First-principles data

PBEsol predicts that the neutral Zr vacancy (5-fold site) in triclinic HfZr2Pd4As4 [No. 1] (supercell of 33 atoms) has a density of states within about 0.4 eV of the Fermi energy of 0.419 states/eV per atom. r²SCAN+D3(BJ)-ATM predicts that hexagonal Au2InSn3 [No. 187] has a density of states within about 0.4 eV of the Fermi energy of 0.428 states/eV per atom. r²SCAN+SOC gives Zr at the Nb position in trigonal NbWCo4 [No. 164] (sublattice concentration 1/6) a density of states within about 0.4 eV of the Fermi energy of 1.415 states/eV per atom. LDA gives a neutral Pd interstitial in monoclinic PdNb2S6 [No. 12] (supercell of 27 atoms) a density of states within about 0.4 eV of the Fermi energy of 0.257 states/eV per atom. r²SCAN+D3(BJ)-ATM gives O at the N position in rocksalt ZrN [No. 225] (sublattice concentration 1/27) a density of states within about 0.4 eV of the Fermi energy of 0.319 states/eV per atom. HSE06 predicts that In at the Ge position in orthorhombic YPt2Ge [No. 62] (sublattice concentration 1/8) has a density of states within about 0.4 eV of the Fermi energy of 0.267 states/eV per atom. AM05 gives a neutral O interstitial in Pt2AgSn4 [R-3m] (28-atom cell) a density of states within about 0.4 eV of the Fermi energy of 0.323 states/eV per atom. r²SCAN+rVV10 predicts that the neutral Al vacancy (8-fold site) in rhombohedral Ti2CoCuAl4 [No. 166] (supercell of 32 atoms) has a density of states within about 0.4 eV of the Fermi energy of 0.543 states/eV per atom, a spin polarization near the Fermi level of 30.36 %, a net spin magnetic moment per cell of 7.665 μB and a highest spin moment of any atom of 1.173 μB. r2SCAN predicts that the neutral Rh vacancy in tetragonal Mg2RhAu [No. 123] (supercell of 32 atoms) has a density of states within about 0.4 eV of the Fermi energy of 0.289 states/eV per atom. PBEsol predicts that orthorhombic NbCrMo [No. 74] has a density of states within about 0.4 eV of the Fermi energy of 1.141 states/eV per atom, an ω_max(Γ) of the simulation cell of 388.5 cm⁻¹ and a formation energy referenced to the Fd-3m phases of NbCr2 and NbMo2 of 27.54 meV atom⁻¹. HSE06 predicts that Sn at the In position in rhombohedral Ag5In [No. 160] (sublattice concentration 1/4) (remark: doubtful) has a density of states within about 0.4 eV of the Fermi energy of 0.227 states/eV per atom. HSE06 predicts that Au at the Ni position (next to 4 Ni and 8 Pt) in monoclinic CrPt4Ni3 [No. 12] (sublattice concentration 1/12) has a density of states within about 0.4 eV of the Fermi energy of 0.286 states/eV per atom, a spin polarization near the Fermi level of -12.45 %, a net spin magnetic moment per cell of 29.97 μB and a highest spin moment of any atom of 3.174 μB.